DFT results

With DFT-r2SCAN, we obtain for interstitial Pd in monoclinic HfO2 [P21/c] a d_NN(Pd–O) at q = +2 of 2.00 Å, a d_NN(Pd–O) at q = +1 of 2.10 Å, a d_NN(Pd–O) at q = 0 of 2.07 Å and a d_NN(Pd–O) at q = -2 of 2.14 Å.

Calculations on Ti-site Pd in rutile TiO2 [P42/mnm, No. 136] with DFT-HSE06 yield a d_NN(Pd–O) at q = 0 of 1.97 Å, an off-center distance of the Pd dopant, charge state 0 of 0.00 Å, a d_NN(Pd–O) at q = -1 of 2.02 Å, an off-center distance of the Pd dopant, charge state -1 of 0.00 Å, a d_NN(Pd–O) at q = -2 of 2.12 Å and an off-center distance of the Pd dopant, charge state -2 of 0.00 Å.

Calculations on Pd on Zr's site in monoclinic ZrO2 [P21/c] with DFT-HSE06 yield a d_NN(Pd–O) at q = -3 of 2.08 Å, an off-center distance of the Pd dopant, charge state -3 of 0.78 Å, a d_NN(Pd–O) at q = -4 of 1.96 Å and an off-center distance of the Pd dopant, charge state -4 of 1.26 Å.